tetragonal Pt5Au [P4/mmm]; r2SCAN+rVV10; calculated VBM–CBM gap 0.0 eV